First-principles data

| Crystal | Symmetry | Case | Functional | Remark | Result |
|---|---|---|---|---|---|
| Cu$_2$Br$_3$F | C2/m | - | r²SCAN+U+rVV10 | - | Curie–Weiss θ -122 K |
| Ba$_3$Sr$_5$Mo$_8$O$_{24}$ | P222 | - | r²SCAN+U shifted to the HSE06 gap | - | direct-transition absorption coefficient α(589 nm) 24 per μm |
| TaNbAuZn | Cmm2 | - | r2SCAN | - | principal EFG component V$_{zz}$ at the Au site 5.95 ×10²¹ V/m²; η$_Q$(Au) 0.72; unsigned quadrupole coupling constant (QCC) of Au 78.7 MHz; highest-frequency Au NQR line 42.6 MHz |
| BiGaV$_2$S$_6$ | P2$_1$/m | - | r²SCAN+rVV10 shifted to the HSE06 gap | - | calculated E$_{onset}$ − E$_g$ 0.00 eV; photon energy at which the direct absorption coefficient reaches 10 μm⁻¹ 1.82 eV; direct-transition absorption coefficient α(589 nm) 10 per μm; ideal solar cell efficiency for a 0.5 μm thick absorber with direct absorption only 29.3 % |
| TlVO$_3$ | Pbcm | - | GW (G₀W₀@r²SCAN) | - | calculated direct band gap 4.67 eV; calculated band gap with SOC 4.57 eV; calculated minimum direct band gap with spin-orbit coupling 4.65 eV |
| Rh(111) on a LaScO$_3$(010) (orthorhombic perovskite structure) substrate | - | - | r²SCAN+rVV10 | - | film–substrate separation 1.67 Å |
| Zr$_7$Ir$_2$Te$_2$ | Imm2 | Mössbauer signal from 193Ir nuclei | r2SCAN | - | quadrupole splitting (QS) at the Ir site 4.99 mm/s; principal EFG component V$_{zz}$ at the Ir site 31.4 ×10²¹ V/m²; η$_Q$(Ir) 0.42 |
| Ni3Sn4(100) (C2/m)/Cu2ZnGeS4(001) (I-42m) | - | - | r²SCAN+rVV10 | this method failed a lab check: work of separation | work of interfacial separation 1.08 J m⁻² |
| CuC$_2$NH$_2$Br | P$\bar{1}$ | - | HSE06+SOC | - | undoped Seebeck coefficient at 900 K in the density-of-states scattering model 581 μV/K |
| Zr3IrPdAuZn3 | P-6 | 193Ir Mössbauer spectrum | r2SCAN | - | quadrupole splitting (QS) at the Ir site 6.13 mm/s; principal EFG component V$_{zz}$ at the Ir site 39.8 ×10²¹ V/m²; η$_Q$(Ir) 0.00 |
| VFeAu | I4mm | - | r2SCAN | - | principal EFG component V$_{zz}$ at the Au site -17.8 ×10²¹ V/m²; η$_Q$(Au) 0.00; unsigned quadrupole coupling constant (QCC) of Au 235 MHz; highest-frequency Au NQR line 118 MHz |
| Sr$_7$Y$_6$F$_{31}$ | R3 | - | r2SCAN | - | atomic volume 13.4 Å^3/atom |
| NaTa3O8 | Ibam | Mn on Ta's site, site 8j at 0.24 0.26 0, in the growth that favours it most | r²SCAN with HSE06 band edges | - | midgap formation energy 1.54 eV |
| MnSnO$_4$ | Cmmm | - | r²SCAN+U | - | √⟨u²⟩ per Cartesian component for Mn at 0 K 0.034 Å; √⟨u²⟩ per Cartesian component for Sn at 0 K 0.029 Å; √⟨u²⟩ per Cartesian component for O at 0 K 0.053 Å |
| amorphous AlScO$_3$ on a 4H-SiC substrate | - | - | r2SCAN | a learned potential made the glass | insulator density 3.316 g/cm^3; electronic dielectric constant of the gate insulator 3.418 |
| SiGe(110)–ScCo$_2$ interface | - | - | r2SCAN | - | specific interfacial energy 0.27 J m⁻² |
| Sc$_2$MnGa$_3$ | P6$_3$/mmc | - | r²SCAN+SOC | - | magneto-crystalline anisotropy energy E$_{MCA}$ 0.099 meV per magnetic atom |
| NiMn3O8 | R-3m | - | r²SCAN+SOC | - | Mn orbital moment for magnetization along the a axis -0.011 μ_B |
| Mn$_5$Co$_6$Ge | Immm | - | r²SCAN+SOC | - | magnetocrystalline anisotropy coefficient 0.10 MJ/m³; magneto-crystalline anisotropy energy E$_{MCA}$ 0.0082 meV per magnetic atom; magnetic anisotropy field H$_K$ 0.15 T; κ (magnetic hardness) 0.20; upper limit of the energy product 192 kJ/m³ |
| Mg$_2$PtZn$_3$ | R$\bar{3}$m | - | r2SCAN | - | principal EFG component V$_{zz}$ at the Pt site -7.42 ×10²¹ V/m²; η$_Q$(Pt) 0.01 |
| Heusler Mn$_2$VGa | - | - | r²SCAN0 | - | ΔH$_f$ -0.42 eV/atom |
| film of tetragonal CaHI(001) on cubic Bi$_{12}$SiO$_{20}$(110) | - | - | r²SCAN+rVV10 with HSE06 band edges | this method missed its lab check | CBO (CaHI relative to Bi$_{12}$SiO$_{20}$) 0.31 eV |
| Na$_2$Hg$_2$OsO$_6$ | C2/m | Mössbauer signal from 189Os nuclei | r2SCAN | - | Os Mössbauer quadrupole coupling constant e²qQ -18.51 mm/s; principal EFG component V$_{zz}$ at the Os site -26.0 ×10²¹ V/m²; η$_Q$(Os) 0.20 |
| KAuF$_4$ | I4/mcm | Mössbauer signal from 197Au nuclei | r2SCAN | - | quadrupole splitting (QS) at the Au site -1.94 mm/s; principal EFG component V$_{zz}$ at the Au site -18.3 ×10²¹ V/m²; η$_Q$(Au) 0.09 |
| Co$_4$AgGa$_5$ | P4/mmm | - | r²SCAN+SOC | - | magnetocrystalline anisotropy coefficient -0.11 MJ/m³; magneto-crystalline anisotropy energy E$_{MCA}$ -0.021 meV per magnetic atom |
| La4GeBi | P21/m | - | r2SCAN | - | unsigned quadrupole coupling constant (QCC) of Bi 221 MHz; highest-frequency Bi NQR line 36.6 MHz |
| Zr$_5$VAu$_2$ | P$\bar{4}$m2 | - | r2SCAN | - | unsigned quadrupole coupling constant (QCC) of Au 28.2 MHz; highest-frequency Au NQR line 14.3 MHz |
| film of monoclinic TiS$_3$(001) on cubic Bi$_4$Ge$_3$O$_{12}$(100) | - | - | r²SCAN+rVV10 with HSE06 band edges | - | CBO (TiS$_3$ relative to Bi$_4$Ge$_3$O$_{12}$) -0.88 eV |
| C$_{10}$H$_{10}$AuCl$_5$N$_2$ | Ibam | - | r²SCAN+rVV10 | - | principal EFG component V$_{zz}$ at the Au site -1.82 ×10²¹ V/m²; η$_Q$(Au) 0.47 |
| Cu(001) on a LiTaO$_3$(11$\bar{2}$0) (lithium niobate structure) substrate | - | - | r²SCAN+rVV10 | this method failed a lab check: a work of adhesion's change between two substrates | work of separation (WoS) 0.84 J m⁻²; work of adhesion (capped at twice the metal surface energy) 0.84 J m⁻²; Young contact angle θ$_Y$ 126 degrees |
| MgAuF$_6$ | C2/c | - | r2SCAN | - | unsigned quadrupole coupling constant (QCC) of Au 391 MHz; highest-frequency Au NQR line 195 MHz |
| Ti4O7 | P-1 | - | B3LYP | - | magnetization M 0.09 μB/atom |